Computed values

1. ordered In0.5Ga0.5AlO3 [R3], -1.5% strain applied along the [11-20] axis: DFT (PBEsol) calculated minimum direct band gap 3.093 eV
2. PdS (palladium sulfide) [P42/mmc]: PET-OMat-S (machine-learned potential) lowest q = 0 optical phonon frequency ν_opt (minus sign if imaginary) 114.3 cm-1